DFT results

crystal, system, functional, remark, +5/+4 trap level above the valence band edge of amorphous InGaZnO₄ [eV]
N substituting for O near the a-SiO₂/a-InGaZnO₄ interface, at a depth of 1.3 Å in amorphous InGaZnO₄ from interface 1, TASK, one site in one model; a metastable level in HSE06; the glass itself may hold the carrier; includes a wider rearrangement of the stack; an unsure charge correction; the same calculation in HSE06 missed its lab check, 2.02